DFT results

We ran r2SCAN ΔSCF on r2SCAN+rVV10 geometries on a C atom (bonded to H, 2 C and Zr; one of 5 alike) of intact adsorbed ZrCp(NMe2)3 on Mo(110), with half a layer of O in threefold hollows (2×1) (coverage 0.89 per nm²) (remark: not checked against measurements; at best metastable, as a reacted form is lower; a charge-transfer final state, so the main line may lie higher) and found that its core-level C 1s binding-energy shift (relative to C bonded to H, 2 C and Zr in gaseous ZrCp(NMe2)3, after adding the adsorbate-free surface's work function) is 0.12 eV and its final-state (screening) part of the C 1s shift (relative to C bonded to H, 2 C and Zr in gaseous ZrCp(NMe2)3, after adding the adsorbate-free surface's work function) is -1.52 eV. When a C atom (in C6H19HfN4; bonded to 2 H, N and C; one of 2 alike) of the adsorbed product of the step N-Hf(NEtMe)3* + N2H4 → N-Hf(NEtMe)2(NHNH2)* + HNEtMe (earlier: Hf(NEtMe)4 binds at N-H and loses NEtMe as HNEtMe) on (0001) surface of β-Si3N4 with NH2 and NH coverages of 6.0 and 6.0 nm⁻² (0.67 nm⁻² coverage) is calculated with r2SCAN ΔSCF on r2SCAN+rVV10 geometries (remark: not checked against measurements; the product may have lower forms), the C 1s BE shift from C with 2 H, N and C as bonded neighbors in TEMAH vapor is -1.46 eV, the initial-state part of the C 1s shift (relative to C bonded to 2 H, N and C in gaseous Hf(NEtMe)4) is -0.59 eV and the final-state (screening) part of the C 1s shift (relative to C bonded to 2 H, N and C in gaseous Hf(NEtMe)4) is -0.87 eV. When a C atom (in C10H9Ru; bonded to H, 2 C and Ru; one of 7 alike) of the adsorbed product of the step RuCp2 → C10H9Ru* + H* (RuCp2 dissociates at a C-H bond of a ring) on bare Ru(0001) (coverage 0.99 per nm²) is calculated with r2SCAN ΔSCF on r2SCAN+rVV10 geometries (remark: not checked against measurements; the product may have lower forms; the hole is probably overscreened in this small cell; a charge-transfer final state, so the main line may lie higher), the ΔBE(C 1s) vs. C bonded to H, 2 C and Ru in RuCp2(g) after adding Φ of the adsorbate-free surface is -0.16 eV and the final-state (screening) part of the C 1s shift (relative to C bonded to H, 2 C and Ru in gaseous RuCp2, after adding the adsorbate-free surface's work function) is -1.63 eV. We ran r2SCAN ΔSCF on r2SCAN+rVV10 geometries on a C atom (in a molecule with no bond to the surface; bonded to 2 O and C) of intact adsorbed tBuCOOH on amorphous SiO2 with 4.1 OH groups/nm² (0.69 nm⁻² coverage) (remark: not checked against measurements; one small patch, and a learned potential made the glass; the surface is metastable, as it has a lower form; less sure, as electrons probably drifted into a level that the hole pulls down) and found that its core-level C 1s binding-energy shift (relative to C bonded to 2 O and C in gaseous tBuCOOH) is 0.13 eV and its final-state (screening) part of the C 1s shift (relative to C bonded to 2 O and C in gaseous tBuCOOH) is -0.93 eV.